With r²SCAN with HSE06 band edges, we obtain for a missing chromium atom in scheelite-type CrSrO4 a 0–0 transition energy for electron capture starting from charge state +2 of 2.78 eV, a Franck–Condon shift for electron capture at charge +2 of 1.18 eV, a mean phonon energy ħω for electron capture at q = +2 of 81 meV, a classical electron capture barrier for charge state +2 of 0.55 eV, a vertical emission energy for radiative electron capture by the +2 state of 1.61 eV and a full width at half maximum of the emission band at 300 K for electron capture at charge +2 of 0.76 eV.

Calculations on the hafnium-vacancy pair (Hf_{Si}–v_{Si}) in α-quartz SiO2 with PBE0 (remark: the host may rearrange around Hf_Si–v_Si(-1); Hf_Si–v_Si can rearrange into a lower defect) yield a metastable transition level ε(−1/−2) measured from the VBM of 6.35 eV.